Simulation summary

With DFT-HSE06, we obtain for the (010) face of ZrCoGe (space group Pnma) (film thickness 9.7 Å) a near-Fermi-level density of states (DOS, window half-width ≈ 0.2 eV) of 0.436 states/eV per atom.
With HISS, we obtain for a film with its surfaces parallel to the (100) planes of BaGa$_{3}$Al (thickness ~11 Å, In replacing the outermost Al atoms) (remark: doubtful) a near-Fermi-level density of states (DOS, window half-width ≈ 0.2 eV) of 0.428 states/eV per atom.
Calculations on the (111) face of La$_{6}$In$_{2}$N (space group Fm-3m) (film thickness 11.6 Å) with HISS yield a near-Fermi-level density of states (DOS, window half-width ≈ 0.2 eV) of 0.817 states/eV per atom.
With DFT-r2SCAN, we obtain for a film with its surfaces parallel to the (100) planes of Sc$_{3}$PdO (slab thickness of about 9 Å, indexed in the ordered cell, Sc atoms nearest the surface replaced with Lu) a near-Fermi-level density of states (DOS, window half-width ≈ 0.2 eV) of 0.785 states/eV per atom.
With DFT-r2SCAN, we obtain for a film with its surfaces parallel to the (110) planes of Ta$_{3}$Nb$_{4}$Rh (thickness ~9 Å, Zr replacing the outermost Nb atoms) a near-Fermi-level density of states (DOS, window half-width ≈ 0.2 eV) of 1.174 states/eV per atom.
With rev-vdW-DF2, we obtain for the (101) face of AuCu (space group I4$_{1}$/amd) (film thickness 10.3 Å) a near-Fermi-level density of states (DOS, window half-width ≈ 0.2 eV) of 0.311 states/eV per atom.
With DFT-HSE06, we obtain for the (110) face of Hf$_{4}$VN$_{4}$ (space group I4/m) (film thickness 9.8 Å) a near-Fermi-level density of states (DOS, window half-width ≈ 0.2 eV) of 0.300 states/eV per atom.
With DFT-HSE06, we obtain for a film with its surfaces parallel to the (001) planes of AlSn$_{4}$ (thickness ≈ 13 Å) (remark: doubtful) a near-Fermi-level density of states (DOS, window half-width ≈ 0.2 eV) of 0.404 states/eV per atom.
With DFT-PBEsol, we obtain for the (001) face of AuZn (space group P2$_{1}$3) (film thickness 5.0 Å) (remark: doubtful) a near-Fermi-level density of states (DOS, window half-width ≈ 0.2 eV) of 0.431 states/eV per atom.
With DFT-HSE06, we obtain for Ti$_{2}$W (space group I4/mmm) a near-Fermi-level density of states (DOS, window half-width ≈ 0.2 eV) of 1.184 states/eV per atom and an average band velocity magnitude at E$_{F}$ of 3.396 10⁵ m/s.
With DFT-PBEsol, we obtain for the (110) face of Ir$_{3}$Co$_{4}$Pt (space group P4mm) (film thickness 5.6 Å) a near-Fermi-level density of states (DOS, window half-width ≈ 0.2 eV) of 1.669 states/eV per atom, a spin polarization ratio near the Fermi energy of -12.69 % and a highest spin magnetic moment among all atomic sites of 1.845 μB.
With DFT-HSE06, we obtain for the (001) surface of NbZnGa (space group P4/nmm) (13.6 Å film) a near-Fermi-level density of states (DOS, window half-width ≈ 0.2 eV) of 0.342 states/eV per atom.
Calculations on the (11-20) face of Ag$_{3}$Al (space group P-6m2) (film thickness 4.3 Å) with DFT-PBEsol (remark: doubtful) yield a near-Fermi-level density of states (DOS, window half-width ≈ 0.2 eV) of 0.522 states/eV per atom.
As measured, UPS (P4/nmm) has an ordered moment of 1.6 μB (ZrSiS type, for U). Calculations on UPS (space group P4/nmm) with DFT-r2SCAN yield a near-Fermi-level density of states (DOS, window half-width ≈ 0.2 eV) of 0.893 states/eV per atom, a spin polarization ratio near the Fermi energy of 72.47 % and a highest spin magnetic moment among all atomic sites of 2.207 μB.
Calculations on the (110) face of Ag$_{4}$CuIn (space group P4/mmm) (film thickness 4.2 Å) with HISS (remark: doubtful) yield a near-Fermi-level density of states (DOS, window half-width ≈ 0.2 eV) of 0.337 states/eV per atom.
Calculations on the (0001) face of Ni3Sn-type La$_{3}$Al (space group P6$_{3}$/mmc) (film thickness 8.1 Å) with DFT-PBEsol yield a near-Fermi-level density of states (DOS, window half-width ≈ 0.2 eV) of 1.202 states/eV per atom.